DFT results

At the r2SCAN+rVV10 level, a (11-20)-oriented surface of trigonal In4PAsSb2 (P3m1) (6.6-Å-thick slab) (remark: doubtful: it includes the strain energy of another functional's geometry) shows a surface energy γ of 0.55 J/m2. According to HSEsol, a (001)-oriented surface of orthorhombic ZrRh8Sb2 (Immm) (18.2-Å-thick slab) (remark: doubtful: it includes the strain energy of another functional's geometry) has a surface energy γ of 2.15 J/m2. According to WC, a (100)-oriented surface of tetragonal Rb2KTcO4 (I-4) (9.5-Å-thick slab) (remark: doubtful: it includes the strain energy of another functional's geometry) has a surface energy γ of 0.38 J/m2. According to HSE06, a (111)-oriented surface of cubic Mg6Si2N (Fm-3m) (19.5-Å-thick slab) (remark: doubtful: it includes the strain energy of another functional's geometry) has a surface energy γ of 0.73 J/m2. At the r²SCAN level, the (010) surface of TiSi3C4 (Cm) (7.8 Å film) shows a surface energy γ of 2.27 J/m2. At the HSE06 level, a (101)-oriented surface of tetragonal Rb4SSe (P4/mmm) (4.5-Å-thick slab) shows a surface energy γ of 0.15 J/m2. At the AM05 level, a (11-20)-oriented surface of trigonal PdAuCuSn2 (P3m1) (8.8-Å-thick slab) (remark: doubtful: it includes the strain energy of another functional's geometry) shows a surface energy γ of 0.93 J/m2. At the HSE06 level, a (010)-oriented surface of monoclinic CaTa2O6 (C2/m) (3.8-Å-thick slab) shows a surface energy γ of 0.83 J/m2. At the LDA level, a (11-20)-oriented surface of rhombohedral TlO3Cl (R3m) (6.0-Å-thick slab) shows a surface energy γ of 0.32 J/m2. According to PBEsol, a (100)-oriented surface of tetragonal HfTiNb2Ge2 (I4mm) (5.7-Å-thick slab) has a surface energy γ of 2.39 J/m2. At the AM05 level, the (001) surface of CsGaBr4 (Pnma) (10.0 Å film) shows a surface energy γ of 0.02 J/m2. At the r²SCAN level, a (010)-oriented surface of monoclinic RhZn2Ga (P21/m) (6.2-Å-thick slab) shows a surface energy γ of 1.29 J/m2. According to r²SCAN, a (110)-oriented surface of tetragonal Co3Zn (P4/mmm) (7.1-Å-thick slab) has a surface energy γ of 2.05 J/m2. According to r2SCAN+D3(BJ)-ATM, a (100)-oriented surface of orthorhombic MgLaNO (Pca21) (8.5-Å-thick slab) has a surface energy γ of 0.99 J/m2. According to HSE03, a (100)-oriented surface of orthorhombic In2Ga3AsSb4 (Imm2) (4.4-Å-thick slab) (remark: doubtful: it includes the strain energy of another functional's geometry) has a surface energy γ of 0.37 J/m2. According to HSE06, the (10-11) surface of NaMnCl3 (R-3) (10.8 Å film) has a surface energy γ of 0.24 J/m2. According to PBEsol, a (110)-oriented surface of orthorhombic Ni4InSb (Cmcm) (10.9-Å-thick slab) has a surface energy γ of 1.66 J/m2. At the r2SCAN+rVV10 level, the (110) surface of W3Cr2 (P4/mmm) (4.3 Å film) (remark: doubtful: it includes the strain energy of another functional's geometry) shows a surface energy γ of 3.66 J/m2. According to MACE-MPA-0 (machine-learned potential), a (110)-oriented surface of cubic VRuRhZn (F-43m) (4.2-Å-thick slab) has a surface energy γ of 1.87 J/m2. According to PET-MAD-S 1.6 (machine-learned potential), the (11-20) surface of Cu3Al (P3m1) (5.3 Å film) has a surface energy γ of 1.53 J/m2. At the r²SCAN level, the (010) surface of Ca2AgCu2 (C2/c) (5.6 Å film) shows a surface energy γ of 0.83 J/m2. According to SCAN+rVV10, a (11-20)-oriented surface of trigonal CaBi2O6 (P-31m) (11.1-Å-thick slab) (remark: doubtful: it includes the strain energy of another functional's geometry) has a surface energy γ of 1.24 J/m2. At the r²SCAN level, the (010) surface of Y6AsSb5 (C2/m) (19.3 Å film) shows a surface energy γ of 1.10 J/m2. At the BEEF-vdW level, a (110)-oriented surface of tetragonal Ni2AuCu (P4mm) (7.7-Å-thick slab) (remark: doubtful: it includes the strain energy of another functional's geometry) shows a surface energy γ of 1.41 J/m2. At the MACE-MPA-0 (machine-learned potential) level, a (010)-oriented surface of orthorhombic GaTaO4 (Pbcn) (17.4-Å-thick slab) shows a surface energy γ of 0.95 J/m2. At the MACE-MPA-0 (machine-learned potential) level, a (11-20)-oriented surface of trigonal UBi2O6 (P-3m1) (5.8-Å-thick slab) shows a surface energy γ of 0.39 J/m2. At the AM05 level, a (11-20)-oriented surface of hexagonal AgIn3 (P-6m2) (4.8-Å-thick slab) (remark: doubtful: it includes the strain energy of another functional's geometry) shows a surface energy γ of 0.57 J/m2. According to PET-OMat-S (machine-learned potential), the (100) surface of Au8Ag3 (C2/m) (13.2 Å film) has a surface energy γ of 0.89 J/m2. At the PBEsol level, a (11-20)-oriented surface of rhombohedral KIrF6 (R-3m) (11.4-Å-thick slab) shows a surface energy γ of 0.06 J/m2. At the r²SCAN level, the (110) surface of V3Ir (Fm-3m) (4.2 Å film) shows a surface energy γ of 2.82 J/m2. According to HISS, a (110)-oriented surface of monoclinic Pd8SbSe2 (C2/m) (7.7-Å-thick slab) (remark: doubtful: it includes the strain energy of another functional's geometry) has a surface energy γ of 0.84 J/m2. At the BEEF-vdW level, the (100) surface of YPdBC (P4/nmm) (5.6 Å film) (remark: doubtful: it includes the strain energy of another functional's geometry) shows a surface energy γ of 1.82 J/m2.